Computed values

At the HSE06 level, a fluorine–carbon defect pair (F_C–C_Si) in 4H-SiC (space group P63mc) (4H polytype, charge 0, spin 1/2, on the hexagonal site of Si and the quasi-cubic site of C, about Cs symmetry, nucleus: Si with 4 C at 1.87 to 2.00 Å, 3.22 Å from the atom with the most spin) (remark: the isotropic part lacks core polarization) shows a ²⁹Si principal hyperfine coupling constant (smallest in magnitude) of -65.8 MHz, a ²⁹Si hyperfine parameter A_2 (principal values ordered by magnitude) of -66.2 MHz and a largest-magnitude principal component of A(²⁹Si) of -88.2 MHz.
At the HSE06 level, a chromium–zinc defect pair (Cr_i–Zn_Si) in Si-I (charge +1, spin 3/2, about C3v symmetry, nucleus: Si with 3 Si at 2.36 Å, 1 Zn at 2.55 Å and 1 Cr at 2.61 Å, 2.61 Å from the atom with the most spin, mean of 3 alike) (remark: may be spin-contaminated; the isotropic part lacks core polarization) shows a ²⁹Si principal hyperfine coupling constant (smallest in magnitude) of 20.6 MHz, a ²⁹Si hyperfine parameter A_2 (principal values ordered by magnitude) of 24.3 MHz and a largest-magnitude principal component of A(²⁹Si) of 41.8 MHz.
At the HSE06 level, a hafnium–carbon defect pair (Hf_Si–C_Si) in beta-Si3N4 (charge -3, spin 1/2, about C1 symmetry, nucleus: Si with 4 N at 1.69 to 1.75 Å, 4.06 Å from the atom with the most spin) (remark: the isotropic part lacks core polarization) shows a ²⁹Si principal hyperfine coupling constant (smallest in magnitude) of -19.4 MHz, a ²⁹Si hyperfine parameter A_2 (principal values ordered by magnitude) of -19.7 MHz and a largest-magnitude principal component of A(²⁹Si) of -23.5 MHz.